Simulation summary

When the reaction Ru(cymene)(chd) → Ru(cymene)* + chd* (Ru(cymene)(chd) = (1,3-cyclohexadiene)(p-cymene)ruthenium) at a full inhibitor layer of aniline (bound by aniline → C6H6N* + ½ H2; 4.5 per nm²), less one molecule per cell, on pristine TiN(100) (1.78 nm² supercell) is calculated with rev-vdW-DF2//r2SCAN+rVV10 (remark: not checked against measurements; a structure isn't fully relaxed; from a constrained structure, not a true saddle; its electronic state is in doubt; the inhibitors move aside, over an unknown barrier), the activation barrier (from the adsorbed state) is 5.78 eV.

We ran HSE06-D3(BJ)//r2SCAN+rVV10 on the reaction Cl* + Hf(OtBu)4 → OtBu* + HfCl(OtBu)3 (Hf(OtBu)4 = tetrakis(tert-butoxo)hafnium) on m-HfO2(-111) with surface chlorine in both bridging (6.9 nm⁻²) and terminal (2.3 nm⁻²) positions (1.31 nm² supercell) (remark: r2SCAN+rVV10 missed its lab check on barriers; a higher saddle may lie on the way; crowded by its periodic images; includes the strain of a crowded layer) and found that its activation barrier (from the adsorbed state) is 2.45 eV and its transition-state energy (relative to the separated reactants) is 1.25 eV.